Computed values

Cs2KInF4 (cesium potassium indium fluoride) in No. 8; HSE06; computed smallest direct gap 4.290 eV
titanium monosilicide in No. 65, uniaxial strain ∥ [001]: +1.5%, transverse dimensions constant; MACE-MPA-0 (machine-learned potential) (remark: without LO-TO splitting); top optical phonon 353 cm⁻¹
ordered Ga0.5Al0.5Sb0.5As0.5 in No. 25; v2-sregTM; median energy of the optical transitions 3.714 eV
Fe3Al2Si (iron aluminum silicide) in No. 164, (0001)-plane biaxial strain: -1%; TASK; net moment 0.19 μB per atom